First-principles data

With r2SCAN on PBEsol geometries, we obtain for randomly placed Ti atoms on Ir sites in Ir in Fm-3m (2.9 per 100 lattice sites) an approx. Ir share of PDOS(EF) of 98 % and an approx. Ti share of PDOS(EF) of 2 %.